DFT results

| formula | space group | case | method | electron band mass [m_e] |
|---|---|---|---|---|
| Al3ScO6 | R3, No. 146 | - | DFT-PBEsol | 2.42 |
| GaZnYO4 | R3m, No. 160 | +1.6% biaxial strain in the (10-10) plane, other dimensions held | DFT-PBE | 0.32 |
| SnZn2SiO6 | R3, No. 146 | - | LDA (VWN) | 0.26 |
| K2PtBr4 | P4/mmm | +0.8% biaxial strain in the (001) plane | DFT-PBE | 0.77 |